Calculated properties

## dissociation of AsHBr2⁻ into AsBr2 and H⁻ in the gas phase
ωB97M-V//ωB97X-D3(BJ) results
remark: not checked against measurements
reaction energy for dissociation at 0 K: 3.88 eV

## the gas-phase dissociation IrCp(chd)⁺ → Ir(chd) + Cp⁺, chd: 1,3-cyclohexadiene
ωB97M-V//ωB97X-D3(BJ) results
remark: not checked against measurements
reaction energy for dissociation at 0 K: 7.16 eV

## dissociation of gaseous SO(OH)2⁺ into S(OH)2 and O⁺, parent molecule: sulfurous acid
ωB97M-V//ωB97X-D3(BJ) results
remark: not checked against measurements
reaction energy for dissociation at 0 K: 8.38 eV

## OsOCl2⁻(g) → OsOCl⁻(g) + Cl(g)
ωB97M-V//ωB97X-D3(BJ) results
remark: not checked against measurements; spin-contaminated
reaction energy for dissociation at 0 K: 3.86 eV